{"compound": "33R-SiC", "system": "+3% uniaxial strain along [11-20], other dimensions held", "method": "r2SCAN meta-GGA", "mean nearest-neighbour (NN) spacing [angstrom]": 1.894, "minimum first-shell coordination distance d_min of C [angstrom]": 1.893, "maximum distance from C to its first-shell neighbors [angstrom]": 1.916}
{"compound": "VMoS2Se2", "space_group": "P3m1", "system": "+1.5% biaxial strain in the (0001) plane, other dimensions held", "method": "PBE+D3(BJ)", "mean nearest-neighbour (NN) spacing [angstrom]": 2.428, "minimum first-shell coordination distance d_min of V [angstrom]": 2.353, "maximum distance from V to its first-shell neighbors [angstrom]": 2.500}
{"compound": "TiBr₂", "system": "two-dimensional (2D) nanosheet", "method": "r2SCAN meta-GGA", "mean nearest-neighbour (NN) spacing [angstrom]": 2.599, "thickness d from the bottommost to the topmost atom [angstrom]": 3.789, "unit cell dimension a [angstrom]": 3.428, "b lattice parameter [angstrom]": 6.202, "mean Ti-site bond distance (CN = 10) [angstrom]": 2.857}
{"compound": "Ta2VC2Si", "space_group": "I4mm", "system": "on the lattice of Ta2NbC2Si", "method": "DFT (PBEsol)", "mean nearest-neighbour (NN) spacing [angstrom]": 2.202, "mean V-site bond distance (CN = 5) [angstrom]": 2.152}
{"compound": "Mg₃Se₂Te", "space_group": "No. 156", "system": "+1.5% biaxial strain in the (0001) plane, other dimensions held", "method": "DFT (PBEsol)", "mean nearest-neighbour (NN) spacing [angstrom]": 2.625, "minimum first-shell coordination distance d_min of Mg [angstrom]": 2.589, "maximum distance from Mg to its first-shell neighbors [angstrom]": 2.820}
{"compound": "ScYSi₂O₇", "space_group": "No. 5", "system": "on the lattice of ScInSi2O7", "method": "DFT (PBE)", "mean nearest-neighbour (NN) spacing [angstrom]": 1.727, "mean Y-site bond distance (CN = 6) [angstrom]": 2.266}
{"compound": "TmN", "space_group": "Fm-3m", "system": "+2.4% shear strain between [001] and [110]", "method": "DFT (PBE)", "mean nearest-neighbour (NN) spacing [angstrom]": 2.413, "minimum first-shell coordination distance d_min of N [angstrom]": 2.413, "maximum distance from N to its first-shell neighbors [angstrom]": 2.413}
{"compound": "TiCrN₂", "space_group": "No. 25", "system": "on the lattice of TiWN2", "method": "DFT (PBEsol)", "mean nearest-neighbour (NN) spacing [angstrom]": 2.126, "mean Cr-site bond distance (CN = 6) [angstrom]": 2.129}
{"compound": "Li₆CdCl₈", "space_group": "No. 225", "system": "on the lattice of Li6MgCl8", "method": "DFT (PBEsol)", "mean nearest-neighbour (NN) spacing [angstrom]": 2.553, "mean Cd-site bond distance (CN = 6) [angstrom]": 2.581}
{"compound": "YGaO₃", "space_group": "No. 185", "system": "on the lattice of ScGaO3", "method": "r2SCAN meta-GGA", "mean nearest-neighbour (NN) spacing [angstrom]": 1.928, "mean Y-site bond distance (CN = 7) [angstrom]": 2.225}
{"compound": "CdPTe₃", "space_group": "No. 12", "system": "-2.25% uniaxial strain along [100], other dimensions held", "method": "PBE+D3(BJ)", "mean nearest-neighbour (NN) spacing [angstrom]": 2.524, "minimum first-shell coordination distance d_min of Cd [angstrom]": 2.984, "maximum distance from Cd to its first-shell neighbors [angstrom]": 2.995}
{"compound": "δ-MoN", "space_group": "No. 186", "system": "+1% biaxial strain in the (0001) plane, other dimensions held", "method": "DFT (PBE)", "mean nearest-neighbour (NN) spacing [angstrom]": 2.158, "minimum first-shell coordination distance d_min of Mo [angstrom]": 2.145, "maximum distance from Mo to its first-shell neighbors [angstrom]": 2.242}
{"compound": "Ge₂SbSe₂I₃", "space_group": "No. 63", "system": "on the lattice of Ge2SbS2I3", "method": "rev-vdW-DF2", "mean nearest-neighbour (NN) spacing [angstrom]": 2.817, "mean Se-site bond distance (CN = 4) [angstrom]": 2.680}
{"compound": "NaScSe₂O₆", "space_group": "No. 62", "system": "+4.5% shear strain between [010] and [100]", "method": "r2SCAN meta-GGA", "mean nearest-neighbour (NN) spacing [angstrom]": 1.811, "minimum first-shell coordination distance d_min of Se [angstrom]": 1.697, "maximum distance from Se to its first-shell neighbors [angstrom]": 1.720}
{"compound": "Mg₂Zn₅STe₆", "space_group": "No. 160", "system": "on the lattice of Cd2Zn5STe6", "method": "DFT (PBE)", "mean nearest-neighbour (NN) spacing [angstrom]": 2.649, "mean Mg-site bond distance (CN = 4) [angstrom]": 2.779}
{"compound": "Mn₃Co₂O₅", "space_group": "No. 166", "system": "-2.25% biaxial strain in the (11-20) plane, other dimensions held", "method": "DFT (PBE)", "mean nearest-neighbour (NN) spacing [angstrom]": 2.103, "minimum first-shell coordination distance d_min of Mn [angstrom]": 2.083, "maximum distance from Mn to its first-shell neighbors [angstrom]": 2.215}